Calculated properties

crystal; symmetry; case; theory; remark; result
Sc2Ti2BiSb; Cmcm; -; HSE; -; calculated E_g 0.00 eV
CHN5O3; Cc, #9; -0.8% uniaxial strain along [001]; DD-r2SCANH; -; calculated E_g 7.04 eV
Ag1 As1 Cd1 S4; I-4, #82; -; PET-OMat-S+D3(BJ) (machine-learned potential); -; formation energy per atom -0.25 eV per atom
MnPd9Au2 intermetallic; P4/mmm, #123; -; PET-OMat-S (machine-learned potential); -; wavenumber of the lowest-lying optical phonon at the Brillouin zone centre (negative if imaginary) 59.50 cm^-1
nickel zinc antimonide (Ni9ZnSb2); P4/mmm, #123; -; r²SCAN; -; volume 12.0 Å³/atom
barium strontium nickel oxide (Ba3SrNi4O8); Imm2, #44; -0.5% uniaxial strain along [001]; GGA-PBEsol; doubtful; hole effective mass (harmonic mean over directions) 1.167 m₀
scandium silver selenide (ScAgSe2); P2_12_12_1, #19; -; sX-LDA; -; calculated E_g (direct) 1.670 eV
cobalt nickel antimonide (CoNi6Sb); P4/mmm, #123; +1% biaxial strain in the (110) plane; PBEsol+DMFT; -; "largest persistent d-electron local moment in the paramagnet 1.552 μB; max. d-shell μ_inst 1.853 μB"
Fe3B (triiron boride); I-42m, #121; -2.4% biaxial strain in the (100) plane; HSE; -; calculated E_g 0.00 eV
Mg4Au3In; P4/mmm; -; r²SCAN; -; formation energy per atom -0.49 eV per atom
ruthenium boride (Ru2B3); P6_3/mmc, #194; -; GGA-PBEsol; -; DOS within ~0.2 eV of E_F 0.200 states/eV per atom
calcium europium aluminum germanide (CaEu2Al6Ge6); P-31m, #162; -; r²SCAN; doubtful: it includes the strain energy of another functional's geometry; formation energy per atom -0.50 eV per atom